compound, case, method, remark, initial-state contribution to the Zn 1s binding energy shift from the average over Zn atoms in the defect-free film [eV]
low-density amorphous InGaZnO₄ (5.53 g/cm³), "Zn atom (neighbours O at 1.91, 1.92, 1.96 and 1.97 Å; nearest metal Ga at 2.83 Å), non-defective cell, melt-quench realization 1", r2SCAN, not checked against measurements; a learned potential made the glass, -0.21